Calculated properties

Within r²SCAN, Ag5Sc4Y (P4/mmm) (remark: metallic, and in good metals electrons carry most of the heat) is found to have a B/G of 2.53, a v_l of 4.47 km/s, a transverse acoustic velocity of 2.28 km/s, an average sound velocity of 2.55 km/s, a characteristic Debye temperature Θ of 277 K and a minimum lattice thermal conductivity κ_min of 0.67 W/(m·K).
Within r2SCAN+rVV10, In2Sc3Te6 (C2/m) is found to have a Sc 3d partial density of states at the Fermi level per eV per Sc atom of 0.27, an In 5s partial density of states at the Fermi level per eV per In atom of 0.50, an In 5p partial density of states at the Fermi level per eV per In atom of 0.019, a Te 5s partial density of states at the Fermi level per eV per Te atom of 0.012 and a Te 5p partial density of states at the Fermi level per eV per Te atom of 0.20.
Within r²SCAN, CaMg3GeN4 (Cm) is found to have a V_zz(Ca) of 5.67 ×10²¹ V/m², a calcium electric field gradient (EFG) asymmetry parameter of 0.18, a magnitude of e²qQ/h at the Ca site of 5.60 MHz, a highest Ca NQR frequency of 1.20 MHz, a V_zz(Ge) of -6.08 ×10²¹ V/m² and a germanium electric field gradient (EFG) asymmetry parameter of 0.21.
Within r²SCAN, AlAu6Zn5 (C2/m) is found to have a mean Bader basin volume V_Bader of Au of 20.8 Å3, a mean Bader basin volume V_Bader of Zn of 11.4 Å3 and a mean Bader basin volume V_Bader of Al of 6.5 Å3.